Calculated properties

| Crystal | Space group | Case | Functional | Remark | Result |
|---|---|---|---|---|---|
| CdZrP₂ | P3m1 | - | DFT (PBE) | - | calculated gap between filled and empty levels 0.000 eV |
| tin tetrafluoride | I4/mmm | O replacing F (1-fold site), 5% O-doped, under +0.8% (001) epitaxial strain | HSE06+D3(BJ) | - | calculated gap between filled and empty levels 3.188 eV; net spin moment of the cell 1 μB |
| Sc₃Y₂N₅ | I4/mmm | neutral N vacancy (next to 1 Sc and 5 Y), cell size N_atoms = 50 | DFT (PBE) | - | calculated gap between filled and empty levels 0.000 eV; calculated widest gap near the Fermi level 0.202 eV |
| Li₂ZnCdP₂ | P4̄m2 | Pb replacing Li (4-fold site), with 12.5% lead | DFT (PBE) | - | calculated gap between filled and empty levels 0.000 eV |
| Ge₃Si | P3m1 | P replacing Ge (site 5 of 6), 1/24 substitution | DFT-LDA | - | calculated gap between filled and empty levels 0.000 eV |
| bismuth antimonide | R3m | - | DFT (r2SCAN) | doubtful: the k-points may have missed a band edge, or a crossing of bands | calculated gap between filled and empty levels 0.190 eV |
| Ge₇Si₃ | R3m | Al replacing Si (site 2 of 3), 1/12 substitution | GFN1-xTB (tight binding) | - | calculated gap between filled and empty levels 0.000 eV |
| CdZn₅S₃Se₃ | P3m1 | Sb replacing S (site 2 of 3), 1/9 substitution | hybrid DFT (HSE06) | - | calculated gap between filled and empty levels 0.000 eV |